DFT results

cubic Al3Sc (space group Pm-3m), vacancy-assisted yttrium migration, begun from Y on an Al site and an Al vacancy, lowest pair configuration with Y relocated to an Sc site; PBEsol on r2SCAN geometries (remark: the same calculation in r2SCAN missed its lab check); Q at fixed vacancy concentration: 0.87 eV
NbSi2 (space group P6222), neutral Nb vacancy, rich limits set by the pure elements or spontaneous vacancies, ignoring other compounds; RPBE on r2SCAN geometries (remark: not checked against measurements); defect formation energy (Nb-rich): 3.58 eV; defect formation energy (Si-rich): 2.00 eV
amorphous oxide with a metal composition of In:Ga:Zn = 4:1:1, O atom (bonded to 4 In; 1.81 Å from the defect) at an O vacancy with one H 3.7 Å away (charge -1; as H on metal; the missing O was bonded to 4 In; the metals nearest to the vacant site are Ga at 1.7 Å, In at 1.7 Å, In at 1.8 Å, In at 3.2 Å and Zn at 3.6 Å); HSE06 on r2SCAN geometries (remark: such values missed their lab check; a learned potential made the glass; it may ionize in a larger cell; metals trap two of the electrons, and in HSE06 such forms are almost never as stable as charge +1); NQCC C_Q for ¹⁷O: -3.22 MHz
(Bi, Sc) co-substituted perovskite CaTiO3 (4 Bi on Ca sites and 4 Sc on Ti sites per 8 formula units), single SQS, unstressed, space group Cc (No. 9), a ≤ b ≤ c (pseudocubic), single-domain, T = 0 K, strain held fixed; r2SCAN+rVV10 with PBEsol's Born charges and ε∞ (remark: this method missed its lab check; the perovskite cell's tilts and polarity may come from its cation order; the cell is polar, so this may be a frozen ferroelectric's response; r2SCAN+rVV10 overestimates undoped CaTiO3's permittivity); c-axis relative permittivity between −1 and +1 MV/cm: 50.0; induced polarization P_ind at E = 1 MV/cm (along c, stiffer polarity): 4.27 μC/cm²; stored energy density U for a 1 MV/cm field in the less polarizable sense of the c axis: 2.14 J/cm³; polarization change ΔP from 0 to 1 MV/cm along the softer of the ±c directions: 4.41 μC/cm²; stored energy density at 1 MV/cm along c (softer field polarity): 2.22 J/cm³
orthorhombic TiSi2 (space group Cmcm), vacancy-assisted osmium migration, replacing titanium, paired with a titanium vacancy, axes a < c < b, rich limits from the pure elements or spontaneous vacancy formation, competing compounds not considered; optB86b-vdW on r2SCAN geometries (remark: the same calculation in r2SCAN missed its lab check; an upper bound; diffusion in real samples may be far faster); activation energy of diffusion with equilibrium vacancies, Ti-rich: 6.77 eV; activation energy of diffusion with equilibrium vacancies, Si-rich: 5.08 eV
hexagonal La2O3 (space group P-3m1), F(O)–Zr(La), charge +1, spin 1/2, on the O site with 6 La at a mean 2.73 Å, about C1 symmetry, nucleus: La with 7 O at 2.37 to 2.97 Å, 3.57 Å from the atom with the most spin; r2SCAN on HSE06 geometries; local spin population from Voronoi analysis: 0.070 electrons
Si-Si bond oxidation of Si(OH)3-Si(SiH3)(GeH3)2 (SiGe cluster model) by HO2⁻ in aqueous solution, extra explicit H2O: 3, etchant: 1 mol/L, reaction type: multistep oxidation; ωB97M-V/SMD//B3LYP-D4 (remark: this method missed its lab check); electronic energy of the reactant complex relative to the isolated reactants: -90.6 kJ mol⁻¹; ΔE_el(separated reactants → TS1, Si–O formation + H transfer): -58.2 kJ mol⁻¹; ΔE_elec of the intermediate (adduct) vs. separated reactants: -79.9 kJ mol⁻¹; electronic energy of the second transition state relative to the separated reactants, Si-O forms, Si-Si breaks, O-O breaks and H transfer: -48.8 kJ mol⁻¹; E_elec(PC) rel. to isolated reactants: -597.3 kJ mol⁻¹
breaking of the silicon-silicon bond in Si(SiH3)(OH)2-SiH3 (a molecular model of silicon) by the F⁻ ion in water, 2 added explicit waters, c(etchant) = 1 mol/L, along the associative path; r2SCAN-D4/SMD//B3LYP-D4 (remark: this method missed its lab check; the change with temperature is unreliable); log₁₀(k_TST/s⁻¹) per bond (80 °C, [etchant] = 1 M): 7.3
InGaZnO4 (R3m) containing 1.4×10²¹ cm⁻³ of Re_Zn defects (11.1% of Zn sites), crystal with Ga and Zn in separate layers, neutral periodic doping, lattice not relaxed after doping (undoped r2SCAN), site symmetry 1, without SOC; HSE06 on r2SCAN geometries (remark: not checked against measurements; another form is close in energy, and other methods may prefer it); penetration of the Fermi level into the conduction band: 1.268 eV
O-deficient site (V_O) with added F close to the a-ZrO2/a-Al2O3 interface, within non-crystalline Al2O3, 0.1 Å from interface no. 1; TASK (remark: one site in one model; one charge is only metastable; the glass itself may hold the carrier; includes a wider rearrangement of the stack; involves a charge at which the stack's own anions bond to each other; the same calculation in HSE06 missed its lab check); thermodynamic transition level ε(+3/+2) relative to the valence band maximum of amorphous ZrO2: -0.47 eV
fivefold-coordinated site on GaF3(01-12), ligand transfer F* + SOCl2 → Cl* + SOFCl, which hands Cl to a top Ga atom (originally bonded to 5 F), in-plane supercell area: 2.01 nm2; r2SCAN+rVV10 (remark: this method missed its lab check on barriers; a more strongly bound state lies off this path; the barrier may be largely the molecule's release from another site; the ligand ends on another atom); maximum energy climb along the path through desorption, from any state to a later one: 1.16 eV
solute In(OH)2(H2O)-OZn(OH)(H2O)2 in liquid H2O, reactant state, dash marks the bond to be attacked; B3LYP-D4/C-PCM; In–O distance to the leaving group: 2.133 Å
layered hexagonal phase of AlN containing boron at 4.17% and lanthanum at 4.17% of the cation sites, constrained to stay flat, 0 GPa, Al44B2La2N48 quasirandom supercell, single configuration; r2SCAN+rVV10; effective number of nearest neighbors of N: 4.0; average bond distance of N to its bonded neighbors: 1.901 Å
vanadium adatom on palladium (100); r2SCAN+rVV10 (remark: this method missed its lab check on barriers; the adatom is metastable, as it's lower once it enters or rearranges the surface; the slab's magnetism may be an artefact); adatom migration barrier for hopping in the most favourable direction: 1.076 eV; E_a (exchange mechanism, adatom with surface atom): 0.080 eV
α-cristobalite SiO2(101) with 4.9 single silanols per nm², etch step (*CH2)2(*O)SiF + H(g) → (*CH2)2SiF• + *OH (H• breaking the Si-O back bond, from the O side; CH2 in place of two of the site's O neighbours), 1.63 nm² cell; RPBE//r2SCAN+rVV10 (remark: not checked against measurements); ΔE_ads prior to reaction (< 0 when bound): 0.03 eV; reaction energy from separated reactants to product: 1.22 eV; E(product) − E(separated reactants) at the best site found: 0.78 eV
interstitial O near the interface of amorphous Al2O3 on amorphous InGaZn4O7, 0.1 Å into the amorphous Al2O3 from interface 1, bonded to 2 O at charge +2, bonded to 2 Al + 3 Zn at charge -2; HSE (remark: one site in one model; a metastable level; the glass itself may hold the carrier; not converged with the cell's size; its depth differs with its charge; this method missed its lab check; includes rebonding); vertical defect level above the valence band edge of amorphous InGaZn4O7, charge state +1 to 0: 2.26 eV; energy gained by relaxing the defect in charge state 0 from the geometry of charge state +1: 1.62 eV; mass-weighted atomic displacement on charge capture or emission, ΔQ (+1/0): 21.0 amu^½ Å
reaction Ti(N(CH3)2)2(NH3)(Cp)* → Ti(N(CH3)2)(NH3)(Cp)* + N(CH3)2* on N/Ti-terminated TiN(100); rev-vdW-DF2 (remark: the barrier may be too low, as DFT didn't follow the whole path); Ti-N bond length in the transition state (breaking bond): 3.25 Å; TS imaginary mode frequency with a frozen slab (absolute value): 62 cm^-1; Bader charge on the adsorbate in the transition state (net): -0.27 e; zero-point energy correction to the forward activation energy: 0.02 eV
decomposition of surface-bound CH2C(O)CHCC to surface-bound CHC(O)CHCC and hydrogen adatom on Rh(100); r2SCAN+rVV10//rev-vdW-DF2 (remark: not checked against measurements); ΔE of reaction with adsorbates at infinite separation: 0.33 eV
Mo(110)/w-Ga0.67Sc0.33N(0001)/Mo(110) capacitor in short circuit, d = 8 cation planes, chain-ordered alloy (zigzag chains of the minority cation), bcc Mo with in-plane lattice fixed to the film's, single domain; PBEsol on r2SCAN+rVV10 geometries (remark: the same calculation in r2SCAN+rVV10 missed its lab check; the electrode is strained by up to 5.2%; an interface reacted; includes any change in the interface's bonding); electron barrier with polarization pointing away from the electrode minus that with it pointing toward the electrode: -0.10 eV
tetragonal TiTaN2 (space group I4_1/amd), Re(Ti) defect, ordered alloy; r²SCAN (remark: not checked against measurements); solution energy of Re relative to bulk Re and bulk Ti: 4.80 eV
Si substituting for Al at the coincidence interface of Al-terminated θ-CuAl2(001) with Ti(0001), most stable site, solute coverage 1 per 1.08 nm², surface-cell ratio 3:15, rotation angle 15°, Ti strain 0.1% and -3.6%; r²SCAN (remark: an idealized interface, with no sites tried inside the Ti; the partner has distorted; the host has moments that may be an artifact; the interface was relaxed in a higher electronic state); nearest Cu neighbour distance from the Si solute: 2.40 Å; nearest Ti neighbour distance from the Si solute: 2.51 Å; nearest Al neighbour distance from the Si solute: 2.55 Å; Si solute Voronoi volume: 14.8 Å3
a free-standing (101) film of 8 cation layers cut from polar orthorhombic (Pca21) Hf0.5Zr0.5O2, polar axis c, Hf and Zr in alternate planes, with 1 × (3 O replaced by 2 N) on each face per 37 Å² cell, faces named by its polarization as cut; r2SCAN+rVV10 (remark: not checked against measurements; the film left that phase as it relaxed, and what it became depends on the search); mean d(M–O_3c) at the P⁺ surface: 2.14 Å; mean net Bader charge of O coordinated to 3 metal atoms at the positive polar face: -1.33 e
gas-phase abstraction Co(EtCp)2 + OH → Co(cyclo[C(CH2CH2)CHCHCHCH])(EtCp) + H2O; transition-state theory with Eckart tunneling on ωB97M-V//ωB97X-D3(BJ) (remark: not checked against measurements); log₁₀ of the rate coefficient in cm³ molecule⁻¹ s⁻¹ at 100 °C in the high-pressure limit: -12.8; log₁₀ of the rate coefficient in cm³ molecule⁻¹ s⁻¹ at 200 °C in the high-pressure limit: -12.8; log₁₀ of the rate coefficient in cm³ molecule⁻¹ s⁻¹ at 300 °C in the high-pressure limit: -12.8; log₁₀ of the rate coefficient in cm³ molecule⁻¹ s⁻¹ at 400 °C in the high-pressure limit: -12.8
SiF2* → SiF* + F* on Co/Si-terminated CoSi2(110); r2SCAN+rVV10//rev-vdW-DF2 (remark: not checked against measurements); ΔE of reaction with adsorbates at infinite separation: -0.27 eV
clean RuAl(110) slab, surface Ru atom (bonded to 6 Al and 4 Ru, and to C of the adsorbate; 0.1 Å above the adsorbate-free surface's top heavy atom) beside intact adsorbed NiCp2, coverage = 1.00/nm2; PBEsol ΔSCF on r2SCAN+rVV10 geometries (remark: its lab check passed, but had no case like this; partly dissociated, with a bond stretched by over 18%; its calibration, in a metal, may not carry over); E_B(Ru 3d5/2) (E_F = 0, calibrated to one experimental line): 278.79 eV
AlP (F-43m) with Si on 3.12% of the Al sites (7.6×10²⁰ cm⁻³), periodic array of neutral dopants, at the undoped r2SCAN lattice, no spin-orbit coupling; r²SCAN (remark: the same calculation in HSE06 missed its lab check); Fermi level relative to the valence band maximum: 2.232 eV; electron optical mass: 0.443 m0; ω_p (unscreened): 1.54 eV
Ti–O bond cleavage in TiF3-OTi(OH)3 (a cluster model of TiO2) by F⁻ in aqueous solution, 3 additional explicit H₂O, etchant at 1 mol L⁻¹, path starting with binding of the new group at the metal center; B3LYP-D4/C-PCM (remark: this method missed its lab check; the metal has fewer neighbors than in many solids, so may react far more easily than its film; the metal may hold too few waters; ωB97M-V's barriers on metals are below measured ones; forms with a further bridge, which can be much lower, were left out); free-energy increase ΔG at 25 °C between the two states identified by ωB97M-V as setting the barrier: 34.6 kJ mol⁻¹
wurtzite GaN (space group P63mc), Fe on Ga's site next to P on N's site, charge -1, spin 2, about Cs symmetry, nucleus: Ga with 4 N at 1.91 to 1.96 Å, 3.14 Å from the atom with the most spin, mean of 2 alike; PBEsol on HSE06 geometries; ⁶⁹Ga quadrupolar coupling constant C_Q: -11.1 MHz; local spin population from Voronoi analysis: 0.011 electrons
amorphous oxide with a metal composition of In:Ga:Zn = 2:1:3, O atom (bonded to 1 In and 3 Zn; 3.05 Å from the defect) at an O vacancy (charge +2; the missing O was bonded to 2 In and 2 Zn; nearest metals Zn at 2.1 Å, In at 2.3 Å, In at 2.3 Å, Zn at 2.4 Å and Zn at 3.5 Å); r²SCAN (remark: such values missed their lab check; a learned potential made the glass); NQCC C_Q for ¹⁷O: -2.36 MHz; asymmetry parameter η of the electric field gradient tensor: 0.71
P_Si + H near the HfO2/Si(001) interface, at a depth of 3.1 Å in Si, measured from interface 1 between its upper (001) face and HfO2; r²SCAN (remark: one site in one model; its depth differs with its charge; this method missed its lab check); O–H interatomic distance, q = +2: 0.970 Å; ω_e of the O-H stretch, charge state +2: 3630 cm^-1; anharmonically corrected O-H stretching frequency, q = +2: 3406 cm^-1; harmonic O-D bond-stretching wavenumber, charge state q = +2: 2643 cm^-1; anharmonic stretch wavenumber of the O-D bond, charge +2: 2524 cm^-1
reaction Ru(cymene)(tmm)* → Ru(tmm)* + cymene* on Ru(0001) precovered with 3.8 NH per nm², 1.59 nm² cell, cymene: p-cymene, tmm: trimethylenemethane; harmonic transition-state theory on rev-vdW-DF2 (remark: this method missed its lab check on clean surfaces' barriers; the path may rise further; only an estimate, as no saddle converged; may be too fast, as any rise to the separated fragments isn't counted); log10(k_f/s⁻¹) at 200 °C: 1.7; log10(k_f/s⁻¹) at 300 °C: 3.9; log10(k_f/s⁻¹) at 400 °C: 5.4
BH3 on Ir(111) with 2.5 Me-amd nm⁻² preadsorbed, 1.61 nm² cell, Me-amd: N,N'-dimethylacetamidinate; rev-vdW-DF2 (remark: this method missed its lab check on clean surfaces; the clean surface's cell may differ in width); ΔE_ads relative to the clean surface (positive = weaker adsorption): 0.16 eV